DFT results

Within OFR2, Ba2Pd4ZnAs3 (P-4m2, #115) is found to have a DOS near E_F (about ±0.4 eV) of 0.497 states/eV per atom. a (110)-oriented VSnS4 surface (Imma, #74) (d_slab = 9.8 Å) was studied in r²SCAN+rVV10, where its computed band gap equals 0.00 eV. Within PBEsol+DMFT, a sheet of NbMo2Se6 (Cm, #8) (layer number N = 1) is found to have a computed band gap of 0.00 eV. a (100)-oriented Pd2Au3Sn2 surface (C2/m, #12) (d_slab = 13.8 Å) was studied in r2SCAN, where its E_surf equals 0.90 J m⁻². a (001)-oriented Ca2Ir2GaAl surface (C2/c, #15) (d_slab = 4.2 Å) was studied in r²SCAN+D3(BJ)+SOC, where its work function φ equals 2.99 eV. Within r2SCAN, a Pt_Ga center in Ta2GaC MAX phase (P63/mmc, #194) (substituted fraction x = 1/8) is found to have a unit-cell parameter a of 3.114 angstrom, a unit cell dimension c of 13.55 angstrom, an average of the 12 shortest interatomic distances from the doping site of 2.970 angstrom and a relative variation of the volume per atom of 0.461 %. Within r2SCAN, MgYCuP2 (P3m1) is found to have a unit-cell parameter a of 4.026 angstrom and a unit cell dimension c of 6.733 angstrom. Within PBEsol, GaAl4AsSb4 (R3m, #160) is found to have a lowest zone-center optical phonon frequency (negative if imaginary) of 36.06 cm^-1. Within r2SCAN, FePt2 (I41/amd, #141) is found to have a cell volume per atom of 14.4 Å^3/atom. Within r2SCAN, GaBSi4P2 (I-4, #82) is found to have a computed band gap of 0.50 eV. A V_Pt⁰ center in Pt2CuGa (I4/mmm, #139) (vs. pure elements, 32 atoms/cell) was studied in rMS-RPBEl (remark: doubtful: it includes the strain energy of another functional's geometry), where its defect formation energy equals 1.56 eV. Within TM, a Se_As center in MgSiPAs (I212121, #24) (substituted fraction x = 1/10) (remark: doubtful: it includes the strain energy of another functional's geometry) is found to have an energy of substitution of 0.35 eV. Within PBEsol, a neutral Tl vacancy (4-fold site) in Tl2CuAsO4 (P21) (32-atom cell, from the pure elements) is found to have a defect formation energy of 1.79 eV. Pd9SnPb2 (P-3m1, #164) was studied in r2SCAN, where its DOS near E_F (about ±0.4 eV) equals 0.450 states/eV per atom and its enthalpy of mixing ΔH_mix from the Pm-3m end members Pd3Sn and Pd3Pb equals 1.821 meV atom⁻¹. A V_Ba⁰ center (9-fold site) in Ba4Sc3O10 (I4/mmm, #139) (34-atom simulation cell) was studied in vdW-DF3-opt1, where its DOS near E_F (about ±0.4 eV) equals 1.087 states/eV per atom. SrSiAs2 (I-42d, #122) was studied in MS2 (remark: doubtful: it includes the strain energy of another functional's geometry), where its ΔH_f equals -0.64 eV/atom.